{"formula": "hydroxylated (101) face of α-cristobalite (SiO2) bearing 4.9 Q³ silanols per nm²", "case": "etch step (*O)SiF3 + ClF3(g) → *OClF2 + SiF4(g) (ClF3 breaking the last Si-O back bond; once the site has reacted with 2 HF), in-plane cell area of 1.63 nm²", "xc": "HSE06-D3(BJ)//r²SCAN+rVV10 with a ωB97M-V cluster correction", "remark": "not checked against measurements", "ΔE_ads prior to reaction (< 0 when bound) [eV]": -0.37, "ΔE (separated reactants → separated products) [eV]": 0.04, "relative energy of the adsorbed product state (separated reactants = 0) [eV]": -0.22}
{"formula": "Ge(110) with one H bonded to every outermost Ge atom", "case": "etch step (*Ge)(*GeH)2GeI + I(g) → (*GeH)2GeI2 + *Ge• (I• breaking the Ge-Ge back bond), cell area 1.36 nm²", "xc": "RPBE//r²SCAN+rVV10", "remark": "not checked against measurements; without the halogen atom's spin-orbit coupling", "ΔE_ads before reaction (negative if bound) [eV]": -0.32, "reaction energy relative to the separated reactants [eV]": -0.30}